Calculated properties

formula, space group, case, functional, remark, result
rhombohedral Pb4SSe2Te, R3m, "(11-20) biaxial strain, ε = +3%", HSE06, -, calculated minimum direct energy gap 1.180 eV; energy relative to the unstrained structure 10.48 meV/atom; ⟨σ_∥⟩ (tension positive) 1.706 GPa
monoclinic GaBrI2, C2/m, 3 GPa, HSE06+D3, -, calculated minimum direct energy gap 3.321 eV
GeO, Pmn21, -, rVV10, without LO-TO splitting, top zone-centre optical mode 564 1/cm
Al2NP, P-4m2, -2.4% uniaxial strain along [100], PBEsol, -, mean free path l_e of conduction electrons at 300 K 19.30 nm
triclinic Au4S4I3Br, P1, -, optB88-vdW, doubtful: the gap is so narrow that the bands may be inverted, orientationally averaged effective hole mass (harmonic average) 1.308 m₀
trigonal HfMoS3Te, P3m1, -, rev-vdW-DF2, without LO-TO splitting, top zone-centre optical mode 385 1/cm
tetragonal HfTaC2, P4/mmm, -, r²SCAN, -, density of electronic states g(E) within roughly 0.2 eV on either side of the Fermi level 0.246 states/eV per atom; average Fermi velocity 8.646 10⁵ m/s
hexagonal zirconium(II) oxide, -, -, r²SCAN, -, lowest zone-centre optic mode frequency (negative when imaginary) 190.0 1/cm